bare TiN(100) modified by 2:1 O-for-N replacement (8.4/nm²), recoil ejection of TiO from the surface, kick away from the surface along its normal, on TiO as a whole incl. bridging ligands, 1 Ti-N, 3 Ti-O and 2 O-Ti anchoring bonds, Ti 2.55 Å below the topmost atom, 0.71 nm² cell, 0 K by r2SCAN molecular dynamics (remark: not checked against measurements) => estimated kinetic energy of outward center-of-mass motion of escaped TiO for a recoil of 13.12 eV 1.27 eV, estimated kinetic energy of outward center-of-mass motion of escaped TiO for a recoil of 14.3 eV 2.45 eV, estimated kinetic energy of outward center-of-mass motion of escaped TiO for a recoil of 16.98 eV 5.22 eV